DFT results

Compound  Space group  Theory  Result
Ag4In2Ga  P3m1  r²SCAN  states at the Fermi level 0.31 per eV per atom
Ca(VO)2(PO4)2·4H2O  P1  r²SCAN+U  Curie temperature 1.1 K; mean field temperature 3.4 K; Curie Weiss temperature 3.4 K; magnon bandwidth 5.9 meV; spin wave stiffness 1.7 meV Å²; exchange stiffness 0.01 pJ/m
TiNbMo₄  Cmmm, orthorhombic  r²SCAN  resistivity times mean free path along worst axis 12.9 ×10⁻¹⁶ Ω m²
C₁₁H₈IN₃O₂  P-1, triclinic  r²SCAN+rVV10  volume 11 Å³ per atom
C₂₄H₂₂CoN₈O₄S₂  P-1, triclinic  r²SCAN+rVV10  electron mass (at 12° from [111]) 5.0 m_e; electron mass (at 27° from the normal to the bc plane) 5.7 m_e; electron mass (at 13° from [1−11]) 16 m_e
ZnSnP₂O₇  P-1, triclinic  r²SCAN  field gradient Vzz (Zn) 7.21 ×10²¹ V/m²; field gradient's asymmetry (Zn) 0.44; quadrupole coupling size (Zn) 21.3 MHz; highest NQR line (Zn) 6.16 MHz; field gradient Vzz (Sn) -20.4 ×10²¹ V/m²; field gradient's asymmetry (Sn) 0.66
La₂VN₃  Immm, orthorhombic  r²SCAN  electrons per atom (filled shells, N 2p) 4.0; band centre from the Fermi level (filled shells, N 2p) -2.88 eV
RbNaTlBi  R3m, rhombohedral  r²SCAN+rVV10  energy above hull 28 meV/atom; cohesive energy 2.08 eV/atom; density 5.74 g/cm³; formation energy with spin-orbit coupling -0.372 eV/atom
Ti₄Ni₂Pt₃  C2/m, monoclinic  r²SCAN  field gradient Vzz (Ni) 2.00 ×10²¹ V/m²; field gradient's asymmetry (Ni) 0.10; quadrupole coupling size (Ni) 7.82 MHz; highest NQR line (Ni) 3.92 MHz
Sc₄RuRh₂  R-3m, rhombohedral  r²SCAN  mean Bader basin volume (Sc) 11.6 Å³; mean Bader basin volume (Ru) 22.7 Å³; mean Bader basin volume (Rh) 30.3 Å³
Ba₂NiTeO₆  R-3m, rhombohedral  r²SCAN+U  mean Bader charge (Ba) 1.63 e; mean Bader charge (Ni) 1.33 e; mean Bader charge (Te) 3.39 e; mean Bader charge (O) -1.33 e
Cs₂Zn₃RhF₁₂  R-3m, rhombohedral  r²SCAN  volume 16 Å³ per atom